DFT results

AlGa₃Mg₄Se₆Te₄ [Cm, monoclinic] by BEEF-vdW → mixing enthalpy with respect to P3̄m1 Mg₂Ga₂Te₂Se₃ and P3̄m1 Mg₂Al₂Te₂Se₃ -0.329 meV/atom